DFT results

Calculations on the reaction HCl(g) → Cl(surface) + 1/2 H2(g) on Cl-adsorbed Si(111) (θ = 2.6 Cl/nm², clean starting surface: 2×2 with adatoms and rest atoms) (1.53 nm² surface cell) with r2SCAN+rVV10 (remark: this method missed its lab check on metals; a rebuilt layer, which a real surface needn't reach) yield a mean reaction energy (from zero up to this coverage) of -1.93 eV.
With RPBE//r2SCAN+rVV10, we obtain for the reaction N(surface) + 3/2 Br2(g) → 3 Br(surface) + 1/2 N2(g) on initially bare GaN(10-10), after replacing 2.0 N per nm² by 3 Br each (0.99 nm² cell) (remark: not checked against measurements) a mean reaction energy (from zero up to this coverage) of -3.79 eV.